Calculated properties

DFT-r2SCAN run on diniobium nitride (Nb2N) (space group P-31m), Sc dopant on a Nb site finished: Sc Bader charge = 1.50 e, local magnetic moment on Sc = 0 μ_B, defect relaxation volume = 1.4 Å^3, nearest Sc–N separation = 2.19 angstrom
DFT-r2SCAN run on cubic scandium(III) oxide, vacancy–Zr complex (V_O–Zr_Sc), charge -1, on the Sc site with 6 O at 2.08 to 2.16 Å, atom: Sc with 5 O at 2.05 to 2.27 Å, 2.1 Å from the defect (remark: the vacancy's electrons may be shared out unevenly) finished: ground-state Bader charge of Sc = 1.78 e, Δq_Bader(Sc) relative to the pristine bulk = -0.29 e
r2SCAN+rVV10 run on one Sc atom on free-standing monolayer 1H-MoTe2 with one Te vacancy in the upper face, where it lands from above finished: net Bader charge of Sc = 1.36 e, Hirshfeld spin moment of Sc = 0.21 μ_B, total spin magnetic moment = 1 μ_B, minimum Sc–Mo separation = 2.74 angstrom, minimum Sc–Te separation = 3.21 angstrom
DFT-r2SCAN run on baddeleyite (zirconium oxide), Sc–Nb complex (Sc_Zr–Nb_Zr), charge 0, atom: Sc with 7 O at 2.06 to 2.28 Å, part of the defect finished: ground-state Bader charge of Sc = 2.12 e
DFT-r2SCAN run on Ti2CN (space group I41/amd), Sc dopant on a Ti site, an ordered alloy finished: Sc Bader charge = 1.74 e, local magnetic moment on Sc = 0 μ_B, defect relaxation volume = 3.6 Å^3, nearest Sc–N separation = 2.17 angstrom, nearest Sc–C separation = 2.19 angstrom